Task: estimate the r2SCAN meta-GGA result for a Cr interstitial defect (Cr(i)) in Al7BN8 (Cm, no. 8) (an ordered alloy).
Answer: Bader charge of the Cr atom in charge state +3 1.49 e, Bader charge of the Cr atom in charge state +1 1.10 e, Bader charge of the Cr atom in charge state 0 1.17 e, Bader charge of the Cr atom in charge state -1 1.03 e, Bader charge of the Cr atom in charge state -2 1.11 e and Bader charge of the Cr atom in charge state -3 1.04 e

Q: What does r2SCAN meta-GGA give for a Cr interstitial defect (Cr(i)) in C-type dysprosium oxide?
A: The Bader charge of the Cr atom in charge state +5 is 2.02 e, the Bader charge of the Cr atom in charge state +4 is 1.87 e, the Bader charge of the Cr atom in charge state +3 is 1.70 e, the Bader charge of the Cr atom in charge state +2 is 1.32 e and the Bader charge of the Cr atom in charge state +1 is 0.96 e.